low-density non-crystalline InGaZnO₄ (mass density 4.75 g/cm³), O atom (bonded to 1 In, 1 Ga and 1 Zn; 2.98 Å from the defect) at interstitial H (charge -1; as H on metal; nearest metals Ga at 1.6 Å, Zn at 2.1 Å, Ga at 3.2 Å, Zn at 3.4 Å and In at 3.7 Å)
functional: HSE06 on r²SCAN geometries
remark: such values missed their lab check; a learned potential made the glass; usually not the lowest form at this charge
quadrupole coupling C_Q of ¹⁷O: 3.83 MHz